{"compound": "GaN, layered hexagonal, buckling suppressed by constraint, Sc dopant on 20.8% of cation sites", "system": "relaxed lattice parameters and positions (zero stress), one Ga₃₈Sc₁₀N₄₈ SQS, no configurational averaging", "method": "r2SCAN+rVV10", "effective coordination number (ECN) of Ga": 3.9, "average bond length of Ga [Å]": 1.978, "effective coordination number (ECN) of Sc": 4.6, "average bond length of Sc [Å]": 2.113, "effective coordination number (ECN) of N": 4.0, "average bond length of N [Å]": 2.003}
{"compound": "layered hexagonal (held flat) GaN with Sc on 8.33% of the cation sites", "system": "clamped to the wurtzite phase's (0001) plane at +3% biaxial strain, one quasi-random Ga44Sc4N48 cell", "method": "r2SCAN+rVV10", "effective coordination number (ECN) of Ga": 3.4, "average bond length of Ga [Å]": 1.917, "effective coordination number (ECN) of Sc": 4.4, "average bond length of Sc [Å]": 2.087, "effective coordination number (ECN) of N": 3.4, "average bond length of N [Å]": 1.927}